Formula, System, Theory, Remark, Highest filled level relative to the vacuum (on the atom's side) [eV], Lowest empty level relative to the vacuum (on the atom's side) [eV]
"one Cd atom on free-standing monolayer 1T-PtS2 with two S vacancies, one in each face and as close as they can be", "where it lands, in a periodic sheet of 46 atoms", r2SCAN+rVV10, -, -5.37, -4.92
"isolated Ca atom on defective free-standing ML 1T-HfS2 (one V_S, upper S sublayer)", "adatom arriving from the upper side, at its relaxed position, 47-atom periodic layer", r2SCAN+rVV10, the spin state depends on the k-mesh, -4.20, -4.09
one Cs atom on free-standing monolayer 1H-WSe2 with two neighbouring Se vacancies in the upper face, "where it lands from above, in a periodic sheet of 79 atoms", HSE06+rVV10 on r2SCAN+rVV10 geometries, -, -4.12, -3.29
single Zn adatom on freestanding 1H-MoS2 monolayer with a vertical O_S + O_S substitutional pair, "landing site, 81 atoms in the sheet supercell", HSE06+rVV10 on r2SCAN+rVV10 geometries, -, -5.73, -4.41
"lone In adatom on a suspended 1H-MoS2 sheet, one layer thick, strained 4% in biaxial tension, with two nearest S vacancies on opposite surfaces", "landing site, 79 atoms in the sheet supercell", r2SCAN+rVV10, -, -5.55, -4.96
single Pt atom on unsupported pristine trigonal-prismatic (1H) monolayer MoS2 at 6% equibiaxial tensile strain, "landing site, 81 atoms in the sheet supercell", r2SCAN+rVV10, -, -5.61, -5.13
one Y atom on free-standing monolayer 1H-MoSe2 with two neighbouring empty Se columns, "where it lands, in a periodic sheet of 77 atoms", r2SCAN+rVV10, -, -4.66, -4.04
single cadmium adatom on suspended monolayer GaS without defects, "landing site, 64 atoms in the sheet supercell", HSE06+rVV10 on r2SCAN+rVV10 geometries, -, -5.78, -3.65
"one Na atom on free-standing pristine monolayer 1H-WSe2, at 6% biaxial tension", "where it lands, in a periodic sheet of 81 atoms", r2SCAN+rVV10, the spin state depends on the k-mesh, -4.04, -3.94
one scandium atom on free-standing monolayer 1H-MoTe2 with one molybdenum vacancy, "landing site, 62 atoms in the sheet supercell", HSE06+rVV10 on r2SCAN+rVV10 geometries, -, -4.63, -3.82
"lone Ca atom on a free-standing 1H-MoS2 sheet, one layer thick, with Re substituting for one Mo", "landing site, 81 atoms in the sheet supercell", HSE06+rVV10 on r2SCAN+rVV10 geometries, -, -3.73, -3.20